First-principles data

Mn-substituted ZnO (P63mc, Zn-site dopant fraction 6.25%, dopant concentration 2.6×10²¹ cm⁻³), periodic array of neutral dopants, at the undoped r2SCAN lattice, no spin-orbit coupling | TASK on r²SCAN geometries (remark: not checked against measurements; the valence band edge is ill-defined) | calculated centre of gravity of the majority-spin impurity band in the band gap above the top of the valence band 0.65 eV | calculated bottom of the majority-spin impurity band in the band gap, measured from the valence band maximum 0.32 eV | calculated majority-spin in-gap impurity band maximum above the valence band edge 0.94 eV | majority-spin in-gap impurity band (IB) filling factor 100 % | dopant (Mn) contribution to the spin-majority defect band in the gap 62 % | in-gap IB weight on the NN atoms of Mn (majority spin, ↑) 27 %
zinc-blende ZnS, Zn-site Ti (Ti(Zn)), in its lowest form at each charge | HSE (remark: not checked against measurements) | relaxation volume in charge state +2 with the Fermi level at the valence band maximum 13.3 Å³ | relaxation volume (charge state +2, electron reservoir at the CBM) 33.5 Å³ | gradient of formation energy against tensile biaxial strain, (001) plane, charge +2, p-type limit (EF at VBM) -51 meV/% | linear coefficient of E_f(ε) for uniaxial stress in the [110] direction, ε > 0 in tension, charge state +2, εF at the VBM -26 meV/%
OH-terminated m-HfO₂(1̄11) (terminal OH: 2.3 nm⁻², bridging OH: 2.3 nm⁻²), Zr atom (in C7H12NOZr; bonded to O, N and 5 C, and to 2 O of the surface) of the adsorbed product of the step O-Zr(C5H5)(NMe2)2* + H2O → O-Zr(C5H5)(NMe2)(OH)* + HNMe2 (earlier: ZrCp(NMe2)3 binds at O-H and loses NMe2 as HNMe2), coverage 0.76 per nm² | r²SCAN ΔSCF on r²SCAN+rVV10 geometries (remark: its lab check passed, but had no case like this; its calibration, in a metal, may not carry over; the product may have lower forms; less sure for a transition metal in a compound) | Zr 3d5/2 binding energy (referenced to the vacuum level of the adsorbate-free surface, calibrated to one measured line) 186.34 eV
ordered Hf₀.₅Zr₀.₅O₂ (Pc, no. 7), C-F pair (C(O)–F(O)), polar orthorhombic phase, Hf and Zr in alternate (001) planes, charge 0, spin 1/2, on the O site with 1 Hf and 2 Zr at a mean 2.11 Å and the O site with 2 Hf and 2 Zr at a mean 2.19 Å, about C1 symmetry, nucleus: Zr with 6 O at 2.04 to 2.32 Å and 1 C at 2.22 Å, 2.22 Å from the atom with the most spin | r²SCAN on HSE06 geometries (remark: this charge is never the stable one) | e²qQ/h (⁹¹Zr) -19.5 MHz | atomic spin population (Voronoi partitioning) 0.060 electrons
oxidation by aqueous H₂O₂ of the Si–H bond in SiGe modeled as a Si(GeH₃)(SiH₃)₂–H cluster, 3 further explicit waters, etchant at 1 mol/L, multistep oxidation | ωB97M-V/SMD//B3LYP-D4 (remark: this method missed its lab check; in ωB97M-V/SMD it lies below a neighboring minimum, so is no barrier from that side) | free energy of TS1 with respect to the isolated reactants at 25 °C (Si–O formation with 2 H transfers) 104.2 kJ/mol
surface step SiH₄* + F* → SiH₃* + HF* on the Si-terminated NbSi₂(101̄2) surface carrying 16.3 preadsorbed F per nm², 1.53 nm² cell | harmonic transition-state theory on r²SCAN+rVV10//rev-vdW-DF2 (remark: the same calculation in rev-vdW-DF2 missed its lab check on clean surfaces' barriers; the surface itself rearranges; it may split as it lands; the layer rearranges into a higher form than its reference, and a lower one may exist; the layer has a lower arrangement that the search missed; may include a further rebuilding of the surface; only an estimate, as no saddle converged) | base-10 logarithm of the per-site forward rate constant in s⁻¹ at 200 °C and unit coverages -18.2 | base-10 logarithm of the per-site forward rate constant in s⁻¹ at 300 °C and unit coverages -12.7 | base-10 logarithm of the per-site forward rate constant in s⁻¹ at 400 °C and unit coverages -8.9
pristine Re(0001), ordered monolayer of the carboxylic acid C13H26O2 (R-COOH → RCOO* + ½ H2, R = dodecyl) | BEEF-vdW on rev-vdW-DF2 geometries (remark: this kind of calculation missed its lab check) | packing density with the lowest energy per molecule among 3.81, 4.36 and 5.08 4.36 molecules/nm²
free-standing ZrO₂ slab (parent phase: polar orthorhombic Pca21, orientation: (111), cation layers: 6), polar axis c, 1×2 cell, with 2 × (OH⁻ added on the positive face and H⁺ added on the negative face), doped with 2 Al for Zr and 1 O vacancy per 92 Å² cell, dopants in the outermost cation layer at the polarization's positive face | r²SCAN+rVV10 (remark: not checked against measurements; includes a lasting rearrangement of the host) | solution energy relative to corundum and monoclinic ZrO₂ 0.369 eV per Al
interstitial H near the interface of pseudomorphic Al0.5Ga0.5N on GaN(0001), 6.3 Å into the Al0.5Ga0.5N from interface 1, the Ga face, (0001), of GaN against Al0.5Ga0.5N, bonded to 1 Ga + 1 N at charge +1, bonded to 1 Al + 2 Ga at charge -1 | TASK (remark: one site in one model; one charge is only metastable; the H stays a proton, with its electrons on the stack's own atoms; its depth differs with its charge; the same calculation in HSE06 missed its lab check) | ε(+1/0) − E_VBM, GaN 3.58 eV
amorphous In-Ga-Zn-O (In:Ga:Zn = 1:3:2), O atom (of those within 4 Å) whose 1s level changes most at an O vacancy holding two H (charge 0) | LAK on r²SCAN geometries (remark: such values missed their lab check; a learned potential made the glass; some sites aren't minima in HSE06; some sites include a lasting rearrangement of the glass) | mean magnitude of the ¹⁷O quadrupolar coupling constant C_Q over 8 sites 3.96 MHz | 8-site minimum of the magnitude of C_Q = eQV_zz/h for O-17 2.56 MHz | 8-site maximum of the magnitude of C_Q = eQV_zz/h for O-17 5.15 MHz | 1σ scatter of absolute ¹⁷O C_Q values over 8 sites 0.93 MHz
O in-diffusion at Sc-terminated ScSi(010), axes c < a < b, 1.7 O atoms/nm², from its most stable site up to 2.15 Å deep to that 2.15 to 4.3 Å deep | rev-vdW-DF2 (remark: not checked against measurements; run without spin, though it may be magnetic) | overall activation energy (no ZPE) 0.37 eV | zero-point energy correction to the barrier -0.03 eV | kinetic prefactor (300 °C) 8e+12 s⁻¹
wurtzite GaN (P63mc), Li on Ga's site next to P on N's site, charge -1, spin 1/2, about C3v symmetry, nucleus: Ga with 4 N at 1.89 to 1.97 Å, 3.62 Å from the atom with the most spin, mean of 6 alike | DD-PBE0 on HSE06 geometries (remark: the isotropic part lacks core polarization) | Fermi contact term for ⁶⁹Ga -13.1 MHz | anisotropic part (A∥ − a_iso)/2 of the ⁶⁹Ga hyperfine interaction 0.25 MHz